Calculated properties

B1 ScP was studied in derived from the RPA on formation and cohesion (on PBEsol's orbitals), where its compound formation energy per phosphorus atom in the random phase approximation equals -3.22 eV.